Computed values

SnHg₃F₆ in #14, gap: G0W0, wavelength: 589, thickness: 500 | DFT (r2SCAN) | computed Kane energy parameter of the lowest vertical band-to-band transition 3.33 eV
Na₄P₂Se₆ in #64 | r2SCAN+rVV10 | computed Kane energy parameter of the lowest vertical band-to-band transition 0.62 eV